First-principles data

## orthorhombic FeS2, (010)-oriented surface, terminated by S over Fe, from the bulk band edges
HSE results
CBM depth below vacuum: 3.30 eV

## ordered ZnTe0.5Se0.5 in P-4m2, tetragonal, (112)-oriented surface, terminated by Zn2TeSe over Zn2TeSe, from the bulk band edges
HSE results
CBM depth below vacuum: 3.82 eV

## Na2MgCl4 in Pbam, (010) surface, ending in Cl over Mg, from the bulk band edges
r²SCAN results
CBM depth below vacuum: 2.05 eV

## LiTa3O8 in C2/c, (110) surface, ending in O over O, from the bulk band edges
HSE results
CBM depth below vacuum: 5.20 eV

## Sb3O4Cl in P2/c, monoclinic, (100)-oriented surface, terminated by half a plane of Cl over Sb, from the bulk band edges
HSE results
CBM depth below vacuum: 3.39 eV

## Nb2Cs3Cl9 in P6_3/mmc, hexagonal, (10-10)-oriented surface, terminated by half a plane of CsCl over 2 Cl, CsNb, Cl, 2 Cl, Cl, CsNb, 2 Cl and CsCl, from the bulk band edges
r²SCAN+rVV10 results
CBM depth below vacuum: 3.40 eV

## X2-Er2SiO5, (10-1)-oriented surface, terminated by O over O and Er, from the bulk band edges
HSE results
remark: 4f levels left out
CBM depth below vacuum: 1.81 eV

## Zn2GeSiP4 in I-4, tetragonal, (101)-oriented surface, terminated by P over Zn, from the bulk band edges
r²SCAN results
CBM depth below vacuum: 4.36 eV

## Cu2SrO2 in I4_1/amd, tetragonal, (101)-oriented surface, terminated by half a plane of Cu over SrO, from the bulk band edges
r²SCAN results
CBM depth below vacuum: 1.04 eV

## Tl2Te3 in C2/c, (001) surface, ending in half a plane of Te over Te and Tl, from the bulk band edges
HSE results
CBM depth below vacuum: 4.00 eV

## Bi2AsS2 in C2/m, (20-1) surface, ending in Bi over S, from the bulk band edges
HSE results
CBM depth below vacuum: 3.54 eV

## TiNi4GeO8 in F-43m, cubic, (100)-oriented surface, terminated by half a plane of Ni2O4 over Ge, from the bulk band edges
HSE results
CBM depth below vacuum: 3.93 eV

## ZnTa2O6 in Pbcn, (001) surface, ending in 2 O over O, from the bulk band edges
r²SCAN results
CBM depth below vacuum: 4.36 eV

## ordered Mg0.5Zn0.5Se in Pmn2_1, orthorhombic, (122)-oriented surface, terminated by MgZnSe2 over MgZnSe2, from the bulk band edges
HSE results
CBM depth below vacuum: 3.49 eV

## Y2BaO4 in Pnma, orthorhombic, (001)-oriented surface, terminated by O over O and Ba, from the bulk band edges
r²SCAN results
CBM depth below vacuum: 1.23 eV

## RbSmC2O6 in C2/c, monoclinic, (11-1)-oriented surface, terminated by SmCO3 over O, from the bulk band edges
r²SCAN results
remark: 4f levels left out
CBM depth below vacuum: 1.19 eV

## Sc3YO6 in P2_1/m, monoclinic, (001)-oriented surface, terminated by O over ScO, from the bulk band edges
r²SCAN results
CBM depth below vacuum: 2.61 eV

## half-Heusler PdScSb, (111)-oriented surface, terminated by Sb over Pd, from the bulk band edges
HSE results
CBM depth below vacuum: 4.47 eV

## ZrCaGeO5 in P-1, triclinic, (10-2)-oriented surface, terminated by O over O and O, from the bulk band edges
HSE results
CBM depth below vacuum: 3.27 eV

## TaVO4 in C2/m, (110) surface, ending in O over O and V, from the bulk band edges
HSE results
CBM depth below vacuum: 3.15 eV

## LiScF4 in I41/a, (112) surface, ending in F over F and F, from the bulk band edges
r²SCAN results
CBM depth below vacuum: 2.60 eV

## anapaite (Ca2Fe(PO4)2·4H2O), (001)-oriented surface, terminated by O over OH, from the bulk band edges
r²SCAN+U results
CBM depth below vacuum: 2.23 eV

## ReTm6O12 in R-3, rhombohedral, (21-34)-oriented surface, terminated by O (out of ReTm6O12) over Tm6ReO11 (out of ReTm6O12) and ReTm6O12, from the bulk band edges
r²SCAN results
remark: 4f levels left out
CBM depth below vacuum: 3.76 eV

## Ca4BiNTe in Cmcm, (101) surface, ending in Ca4BiNTe over Ca4BiNTe, from the bulk band edges
r²SCAN+rVV10 results
CBM depth below vacuum: 2.67 eV

## Bi2Cs3Br9 perovskite, (10-10)-oriented surface, terminated by half a plane of CsBr over 2 Br, from the bulk band edges
HSE results
CBM depth below vacuum: 3.24 eV

## Mg2BaSb2 in P-3m1, trigonal, (0001)-oriented surface, terminated by Mg over Sb, from the bulk band edges
r²SCAN+rVV10 results
CBM depth below vacuum: 2.98 eV

## ringwoodite (Mg2SiO4), (110)-oriented surface, terminated by half a plane of MgO2 over MgSiO2, from the bulk band edges
HSE results
CBM depth below vacuum: 0.13 eV

## Al2BiLaO6 in Imm2, orthorhombic, (130)-oriented surface, terminated by half a plane of LaO over O, from the bulk band edges
r²SCAN results
CBM depth below vacuum: 1.91 eV

## C12H10O2PbS2 in P2_1/c, monoclinic, (001)-oriented surface, terminated by H over H (out of HO), half a plane of H2C4, O (out of HO), C and C, from the bulk band edges
HSE results
CBM depth below vacuum: 3.22 eV

## Tb4N2Se3 in C2/m, monoclinic, (001)-oriented surface, terminated by half a plane of Se over Tb, from the bulk band edges
HSE results
remark: 4f levels left out
CBM depth below vacuum: 3.63 eV

## 51R-SiC in R3m, (01-12) surface, ending in half a plane of Si2C2 over SiC (out of Si3C3), Si4C4 (out of Si5C5), Si3C2 (out of Si3C3) and Si2C2, from the bulk band edges
r²SCAN results
CBM depth below vacuum: 3.47 eV
observed: SiC (6H, P63mc): electron affinity 3.9 eV (298 K)

## Sb2AsSe2 in C2/m, monoclinic, (10-1)-oriented surface, terminated by Sb over Se and As, from the bulk band edges
r²SCAN+rVV10 results
CBM depth below vacuum: 4.06 eV